| Formula | Symmetry | System | experiment | Theory | Calculated widest gap near the Fermi level [eV] | Calculated gap between filled and empty levels [eV] |
|---|---|---|---|---|---|---|
| SnGeSeTe | R3m | - | - | PBE | 0.468 | 0.468 |
| Ge9Si5 | Cm, No. 8 | neutral silicon-on-germanium antisite (site 7 of 9), supercell of 42 atoms | - | HSE06@PBE | 0.986 | 0.986 |
| Mg2AlNbO6 | R3 | neutral O vacancy (site 2 of 2), 40-atom cell | - | HSE06@PBE | 3.623 | 2.014 |
| HfSiO4 | F-43m | - | HfSiO4 (amorphous): band gap 6.0 eV | HSE03 | 6.068 | 6.068 |